Task: estimate the GGA-PBEsol result for ZnBiF6 in R-3, rhombohedral (-2.4% uniaxial strain parallel to [0001]).
Answer: density of states within about 0.2 eV of the Fermi level 0.232 states/eV per atom, energy relative to the unstrained cell 0.724 meV/atom and uniaxial stress, positive in tension -0.830 GPa

Q: What does r²SCAN give for Sc2ZnSi in P4/mmm, tetragonal?
A: The density of states within about 0.2 eV of the Fermi level is 0.609 states/eV per atom and the mean Fermi velocity is 3.155 10⁵ m/s.

Q: What does GGA-PBE give for cupric oxide in P42/mmc, tetragonal?
A: The density of states within about 0.2 eV of the Fermi level is 0.560 states/eV per atom and the mean Fermi velocity is 2.939 10⁵ m/s.

Q: What does GGA-PBEsol give for FePtNi4 in P3m1 (+1% biaxial strain in the (0001) plane, other dimensions held)?
A: The density of states within about 0.2 eV of the Fermi level is 1.447 states/eV per atom, the spin polarisation near the Fermi level is -74.09 %, the largest spin moment on one atom is 2.555 μB, the energy relative to the unstrained cell is 3.863 meV/atom and the mean in-plane stress, positive in tension is 5.101 GPa.

Q: What does vdW-DF-cx give for Au3InSb in P2/m (+3% uniaxial strain along [001], other dimensions held)?
A: The density of states within about 0.2 eV of the Fermi level is 0.366 states/eV per atom.

Task: estimate the GGA-PBEsol result for NbCd3 in Pm-3m, cubic.
Answer: density of states within about 0.2 eV of the Fermi level 0.417 states/eV per atom, mean Fermi velocity 4.819 10⁵ m/s, shear modulus (Hill average) 55.94 GPa, Young's modulus (Hill average) 144.0 GPa, elastic constant C11 163.4 GPa and elastic constant C12 87.62 GPa

Task: estimate the LAK result for α-molybdenum disilicide (external pressure of 6 GPa).
Answer: density of states within about 0.2 eV of the Fermi level 0.063 states/eV per atom

Q: What does BLYP give for NaSn2As2 in R-3m, rhombohedral (+1% (0001) biaxial strain)?
A: The density of states within about 0.2 eV of the Fermi level is 0.384 states/eV per atom, the energy relative to the unstrained cell is 1.329 meV/atom and the mean in-plane stress, positive in tension is 0.716 GPa.

Task: estimate the GGA-PBEsol result for CoPt3GeSi3 in Pm, monoclinic.
Answer: density of states within about 0.2 eV of the Fermi level 0.303 states/eV per atom

Q: What does GGA-PBEsol give for WMo6 in Fmmm, orthorhombic (+1.5% (001) biaxial strain)?
A: The density of states within about 0.2 eV of the Fermi level is 0.570 states/eV per atom, the energy relative to the unstrained cell is 9.349 meV/atom and the mean in-plane stress, positive in tension is 6.604 GPa.

Q: What does rev-vdW-DF2 give for WPI in P-6m2, hexagonal?
A: The density of states within about 0.2 eV of the Fermi level is 0.662 states/eV per atom.

Task: estimate the r2SCAN+rVV10 result for gold dioxide in Cmcm, orthorhombic (+1.5% (001) biaxial strain).
Answer: density of states within about 0.2 eV of the Fermi level 0.738 states/eV per atom

Q: What does GGA-PBEsol give for PtCo2Ni in P3m1, trigonal (-1.6% uniaxial strain parallel to [1-100])?
A: The density of states within about 0.2 eV of the Fermi level is 0.874 states/eV per atom, the mean Fermi velocity is 3.580 10⁵ m/s, the spin polarisation near the Fermi level is -59.71 %, the largest spin moment on one atom is 1.744 μB, the energy relative to the unstrained cell is 3.240 meV/atom and the uniaxial stress, positive in tension is -5.426 GPa.

Q: What does GGA-PBEsol give for CoNi3Si4 in R3, rhombohedral (+2% (0001) biaxial strain)?
A: The density of states within about 0.2 eV of the Fermi level is 0.324 states/eV per atom.

Task: estimate the LDA result for ordered NaMg0.5Cd0.5 in P63/mmc, hexagonal (+4.5% uniaxial strain parallel to [1-100]).
Answer: density of states within about 0.2 eV of the Fermi level 0.476 states/eV per atom, energy relative to the unstrained cell 3.653 meV/atom and uniaxial stress, positive in tension 0.893 GPa

Task: estimate the r²SCAN result for SnBiSbSe4 in R3m, rhombohedral (+1% uniaxial strain parallel to [0001]).
Answer: density of states within about 0.2 eV of the Fermi level 0.386 states/eV per atom, energy relative to the unstrained cell 0.173 meV/atom and uniaxial stress, positive in tension 0.154 GPa